First-principles data

DFT (PBEsol) predicts that monoclinic Ag4ZnIn2 (C2/m, #12) has a V/N of 18.7 Å³ per atom.
r2SCAN meta-GGA predicts that the neutral point defect Cd_Zn (site 1 of 3) in monoclinic Cd2HgZn3S6 (Pm, #6) (24-site supercell) has a mean outward NN displacement Δr around the defect of 0.147 Å and a max. displacement of host atoms of 0.158 Å.
SOGGA predicts that the point defect Tl_Hg in monoclinic Cu2HgGeSe2Te2 (C2, #5) (1-in-4 replacement) (remark: doubtful: it includes the strain energy of another functional's geometry) has a substitution energy E_sub of 0.41 eV.
PBEsol+U predicts that monoclinic NbVO5(010) (P21/m, #11) (5.5 Å thick film) has an EA of 4.54 eV.
rev-vdW-DF2 gives a sheet of Nb2Se (P4/nmm) (2 layers) a cleavage energy of 0.50 J/m2.
HSEsol gives W8Mo (I4/mmm) a mean density of states in a window of roughly ±0.4 eV centred on E_F of 0.381 states/eV per atom.
HSE03 gives tetragonal BaSe2S(100) (P-421m, #113) (7.1 Å thick film) an EA of 3.61 eV.
EV93 predicts that the neutral point defect V_Sc (site 2 of 2) in orthorhombic Sc3TiN4 (Cmmm, #65) (32-site supercell) has a mean density of states in a window of roughly ±0.4 eV centred on E_F of 0.098 states/eV per atom.
HSE06 hybrid DFT predicts that tetragonal TaVSi(100) (P4/nmm, #129) (8.8 Å thick film) has a calculated energy band gap of 0.00 eV.
rVV10 gives orthorhombic MoWCl6Br2 (Imm2, #44) a V/N of 24.5 Å³ per atom.
HSE06 hybrid DFT predicts that Sn2Ge5C (P1) has a calculated energy band gap of 0.00 eV.
HSEsol gives the point defect Sb_Pb in hexagonal CeAgPb (P63mc, #186) (1-in-12 replacement) a mean density of states in a window of roughly ±0.4 eV centred on E_F of 0.180 states/eV per atom, a spin polarization around the Fermi energy of 30.64 %, a total magnetic moment per cell of 13.12 Bohr magnetons and a highest spin moment of any atom of 1.047 Bohr magnetons.
HSE06 hybrid DFT gives trigonal Hf2ZrC2N(11-20) (P3m1, #156) (8.1 Å thick film) (remark: doubtful: it includes the strain energy of another functional's geometry) a surface energy γ of 3.57 J/m2.
PET-MAD-S 1.6 (machine-learned potential) gives hexagonal PdAu3Cu2In3 (P-62m, #189) a shear modulus (VRH average) of 18.68 GPa, a Hill-averaged Young's modulus of 52.56 GPa, a second-order elastic constant C11 of 140.5 GPa, a second-order elastic constant C12 of 95.18 GPa, a second-order elastic constant C13 of 75.93 GPa and a second-order elastic constant C33 of 98.98 GPa.
PET-OMAD-S (machine-learned potential) predicts that Y3CuZn2 (P4/mmm) has a B_0 of 63 GPa.
r2SCAN meta-GGA predicts that monoclinic Sr4AsPClBr (P2/m, #10) has a shear modulus (VRH average) of 20.24 GPa, a Hill-averaged Young's modulus of 50.19 GPa, a Sr4P2ClBr–Sr4As2ClBr mixing energy (P2/m endmembers as reference) of -0.461 meV per atom, a ν_H of 0.240, a longitudinal wave speed c_L in a polycrystal of 3.972 km s⁻¹ and a polycrystalline transverse sound velocity of 2.324 km s⁻¹.